First-principles data

reconstructed, F-bearing fluorinated wurtzite ZnO(10-10) after substitution of F for O (2.2 O sites per nm², 2 F per site), reaction O(surface) + F2(g) → 2 F(surface) + 1/2 O2(g), A = 1.34 nm² per surface cell
functional: HSE06//r2SCAN+rVV10
remark: not checked against measurements; a rebuilt layer, which a real surface needn't reach
mean reaction energy (from zero up to this coverage): -4.46 eV

reconstructed bare β-Si3N4(0001) after substitution of F for N (1.3 N sites per nm², 3 F per site), reaction N(surface) + 3 HF(g) → 3 F(surface) + NH3(g), A = 1.50 nm² per surface cell
functional: RPBE//r2SCAN+rVV10
remark: not checked against measurements; a rebuilt layer, which a real surface needn't reach; its edge-sharing tetrahedra may be unusually reactive
mean reaction energy (from zero up to this coverage): -7.70 eV
mean reaction energy (from 0.7 per nm² up to this coverage): -8.37 eV

restructured clean m-HfO2(001) after adsorption of 17.1 HF molecules per nm², reaction HF(g) → HF(surface, split or whole), A = 1.05 nm² per surface cell
functional: RPBE//r2SCAN+rVV10
remark: not checked against measurements; a rebuilt layer, which a real surface needn't reach
mean reaction energy (from zero up to this coverage): -0.96 eV
mean reaction energy (from 11.4 per nm² up to this coverage): -0.85 eV

Mo(100) surface carrying 5.1 adsorbed sulfur atoms per nm², with no termination before adsorption, reaction H2S(g) → S(surface) + H2(g), A = 0.79 nm² per surface cell
functional: rev-vdW-DF2//r2SCAN+rVV10
remark: r2SCAN+rVV10 missed its lab check; r2SCAN+rVV10's magnetism here may be an artefact
mean reaction energy (from zero up to this coverage): -3.53 eV

otherwise bare In2O3(111) slab in the bixbyite structure carrying 1.7 adsorbed HCl per nm², reaction HCl(g) → HCl(surface, split or whole), A = 1.78 nm² per surface cell
functional: r2SCAN+rVV10
remark: not checked against measurements
mean reaction energy (from zero up to this coverage): -2.67 eV
mean reaction energy (from 0.6 per nm² up to this coverage): -2.60 eV

AlN (10-10) surface, bare before adsorption, with 13.0 × 10¹⁴ Cl atoms/cm² adsorbed, reaction 1/2 Cl2(g) → Cl(surface), A = 0.93 nm² per surface cell
functional: r2SCAN+rVV10
remark: not checked against measurements; a rebuilt layer, which a real surface needn't reach
mean reaction energy (from zero up to this coverage): -1.30 eV
mean reaction energy (from 8.6 per nm² up to this coverage): -0.57 eV

Cu(111) surface carrying 13.7 adsorbed bromine atoms per nm², with no termination before adsorption, reaction HBr(g) → Br(surface) + 1/2 H2(g), A = 0.66 nm² per surface cell
functional: rev-vdW-DF2//r2SCAN+rVV10
remark: r2SCAN+rVV10 missed its lab check; a rebuilt layer, which a real surface needn't reach
mean reaction energy (from zero up to this coverage): -0.71 eV

initially bare TiN(100), after replacing 1.4 N per nm² by 2 O each, reaction N(surface) + 2 H2O(g) → 2 O(surface) + NH3(g) + 1/2 H2(g), 0.71 nm² cell
functional: RPBE//r2SCAN+rVV10
remark: not checked against measurements; a rebuilt layer, which a real surface needn't reach
mean reaction energy (from zero up to this coverage): -1.25 eV

rearranged form of amorphous Al2O3 with OH, after replacing 0.9 OH per nm² by F, reaction OH(surface) + 1/2 F2(g) → F(surface) + 1/2 O2(g) + 1/2 H2(g), 1.11 nm² cell
functional: HSE06//r2SCAN+rVV10
remark: not checked against measurements; one patch of a glass that a learned potential made
mean reaction energy (from zero up to this coverage): -0.90 eV

half-OH, half-H terminated Si(100)-(2×1) surface (one of each per dimer, every OH on the same side of the row) with F in place of 3.4 OH per nm², reaction OH(surface) + 1/2 F2(g) → F(surface) + 1/2 O2(g) + 1/2 H2(g), A = 1.18 nm² per surface cell
functional: r2SCAN+rVV10
remark: this method missed its lab check on metals
mean reaction energy (from zero up to this coverage): -0.69 eV

2D MoS2 (one monolayer thick) after uptake of 2.9 Cl atoms per nm², reaction Cl(g) → Cl(surface), A = 1.40 nm² per surface cell
functional: r2SCAN+rVV10
remark: not checked against measurements; a rebuilt layer, which a real surface needn't reach; this coverage is unstable against its neighbours, or a lower structure was missed
mean reaction energy (from zero up to this coverage): -0.87 eV

H-covered Ge(100) at 4.7 H atoms/nm², starting from the clean p(2×2) buckled-dimer surface, reaction H(g) → H(surface), A = 1.28 nm² per surface cell
functional: r2SCAN+rVV10
remark: this method missed its lab check on metals
mean reaction energy (from zero up to this coverage): -2.98 eV

Cl/Si0.5Ge0.5(100)-(2×1) (one Cl per dimer atom) + 13.1 O(ads) per nm², reaction H2O(g) → O(surface) + H2(g), A = 1.23 nm² per surface cell
functional: r2SCAN+rVV10
remark: this method missed its lab check on metals; a rebuilt layer, which a real surface needn't reach; one random arrangement of the alloy
mean reaction energy (from zero up to this coverage): -1.38 eV

H-covered amorphous InGaZnO4 (6.9 H/nm², initially bare), reaction H(g) → H(surface), A = 1.16 nm² per surface cell
functional: r2SCAN+rVV10
remark: not checked against measurements; a rebuilt layer, which a real surface needn't reach; one patch of a glass that a learned potential made
mean reaction energy (from zero up to this coverage): -2.86 eV

Al(110) surface carrying 6.7 adsorbed nitrogen atoms per nm², with no termination before adsorption, reaction N(g) → N(surface), A = 0.90 nm² per surface cell
functional: RPBE//r2SCAN+rVV10
remark: r2SCAN+rVV10 missed its lab check; a rebuilt layer, which a real surface needn't reach
mean reaction energy (from zero up to this coverage): -6.24 eV

initially bare (110) surface of rutile TiO2 after exchanging 2.6 oxygen atoms per square nanometer for 2 chlorine atoms apiece, reaction O(surface) + Cl2(g) → 2 Cl(surface) + 1/2 O2(g), A = 1.15 nm² per surface cell
functional: rev-vdW-DF2//r2SCAN+rVV10
remark: not checked against measurements; a rebuilt layer, which a real surface needn't reach; sensitive to the slab's thickness
mean reaction energy (from zero up to this coverage): -0.25 eV

rearranged form of bare β-Ga2O3(010), after replacing 5.1 O per nm² by S, reaction O(surface) + 1/2 S2(g) → S(surface) + 1/2 O2(g), A = 1.37 nm² per surface cell
functional: RPBE//r2SCAN+rVV10
remark: not checked against measurements
mean reaction energy (from zero up to this coverage): 0.71 eV

initially bare GaAs(110), after adsorbing 4.4 Cl per nm², reaction HCl(g) → Cl(surface) + 1/2 H2(g), 1.35 nm² cell
functional: rev-vdW-DF2//r2SCAN+rVV10
remark: r2SCAN+rVV10 missed its lab check on metals; a rebuilt layer, which a real surface needn't reach
mean reaction energy (from zero up to this coverage): -0.89 eV

Au(100) surface carrying 11.9 adsorbed bromine atoms per nm², with no termination before adsorption, reaction Br(g) → Br(surface), A = 1.34 nm² per surface cell
functional: RPBE//r2SCAN+rVV10
remark: r2SCAN+rVV10 missed its lab check; a rebuilt layer, which a real surface needn't reach
mean reaction energy (from zero up to this coverage): -1.49 eV

Ru(10-10) surface carrying 6.5 adsorbed oxygen atoms per nm², with no termination before adsorption, reaction 1/2 O2(g) → O(surface), A = 0.92 nm² per surface cell
functional: r2SCAN+rVV10
remark: this method missed its lab check; r2SCAN+rVV10's magnetism here may be an artefact
mean reaction energy (from zero up to this coverage): -2.86 eV
mean reaction energy (from 4.4 per nm² up to this coverage): -2.63 eV

rearranged form of α-cristobalite SiO2(101) with NH2, after replacing 4.9 NH2 per nm² by Cl, reaction NH2(surface) + HCl(g) → Cl(surface) + NH3(g), 1.63 nm² cell
functional: rev-vdW-DF2//r2SCAN+rVV10
remark: not checked against measurements; the surface is metastable, as it has a lower form
mean reaction energy (from zero up to this coverage): -0.25 eV
mean reaction energy (from 3.7 per nm² up to this coverage): -0.23 eV

initially bare GaN(10-10), after adsorbing 4.1 HCl per nm², reaction HCl(g) → HCl(surface, split or whole), 0.99 nm² cell
functional: HSE06//r2SCAN+rVV10
remark: not checked against measurements
mean reaction energy (from zero up to this coverage): -3.01 eV
mean reaction energy (from 3.0 per nm² up to this coverage): -3.07 eV

Ir(111) surface carrying 15.7 adsorbed sulfur atoms per nm², with no termination before adsorption, reaction 1/2 S2(g) → S(surface), A = 0.76 nm² per surface cell
functional: RPBE//r2SCAN+rVV10
remark: r2SCAN+rVV10 missed its lab check; a rebuilt layer, which a real surface needn't reach
mean reaction energy (from zero up to this coverage): -0.95 eV
mean reaction energy (from 11.8 per nm² up to this coverage): -0.14 eV

rearranged form of amorphous Ta2O5 with OH, after adsorbing 3.1 HF per nm², reaction HF(g) → HF(surface, split or whole), 1.27 nm² cell
functional: rev-vdW-DF2//r2SCAN+rVV10
remark: not checked against measurements; one patch of a glass that a learned potential made
mean reaction energy (from zero up to this coverage): -1.33 eV
mean reaction energy (from 1.6 per nm² up to this coverage): -1.34 eV

Ni(111) surface carrying 9.6 adsorbed chlorine atoms per nm², with no termination before adsorption, reaction HCl(g) → Cl(surface) + 1/2 H2(g), A = 0.62 nm² per surface cell
functional: rev-vdW-DF2//r2SCAN+rVV10
remark: r2SCAN+rVV10 missed its lab check
mean reaction energy (from zero up to this coverage): -0.78 eV

restructured hydroxylated hexagonal La2O3(0001) carrying OH, following ligand exchange of 2.5 OH nm⁻² for F, reaction OH(surface) + HF(g) → F(surface) + H2O(g), A = 1.20 nm² per surface cell
functional: rev-vdW-DF2//r2SCAN+rVV10
remark: not checked against measurements
mean reaction energy (from zero up to this coverage): -0.87 eV
mean reaction energy (from 0.8 per nm² up to this coverage): -0.86 eV

Pt(111) surface carrying 7.5 adsorbed oxygen atoms per nm², with no termination before adsorption, reaction H2O(g) → O(surface) + H2(g), A = 0.80 nm² per surface cell
functional: rev-vdW-DF2//r2SCAN+rVV10
remark: r2SCAN+rVV10 missed its lab check; a rebuilt layer, which a real surface needn't reach; r2SCAN+rVV10's magnetism here may be an artefact
mean reaction energy (from zero up to this coverage): 1.39 eV

RuAl (110) surface, bare before adsorption, with 8.0 × 10¹⁴ O atoms/cm² adsorbed, reaction H2O(g) → O(surface) + H2(g), A = 1.00 nm² per surface cell
functional: rev-vdW-DF2//r2SCAN+rVV10
remark: r2SCAN+rVV10 missed its lab check; a rebuilt layer, which a real surface needn't reach; r2SCAN+rVV10's magnetism here may be an artefact
mean reaction energy (from zero up to this coverage): -1.24 eV

initially clean α-MoO3(010) after 1:2 replacement of oxygen by fluorine (10.8 O nm⁻² replaced), reaction O(surface) + 2 HF(g) → 2 F(surface) + H2O(g), A = 1.29 nm² per surface cell
functional: (RPA+rSE)@PBEsol//r2SCAN+rVV10
remark: not checked against measurements; a rebuilt layer, which a real surface needn't reach; rSE may overbind here; the slab may be too thin
mean reaction energy (from zero up to this coverage): -0.55 eV

hydroxylated rutile SnO2(110), with 4.7 terminal OH and 4.7 bridging OH per nm², after adsorbing 1.6 HCl per nm², reaction HCl(g) → HCl(surface, split or whole), 1.29 nm² cell
functional: HSE06//r2SCAN+rVV10
remark: not checked against measurements; sensitive to the slab's thickness
mean reaction energy (from zero up to this coverage): -1.00 eV
mean reaction energy (from 0.8 per nm² up to this coverage): -1.09 eV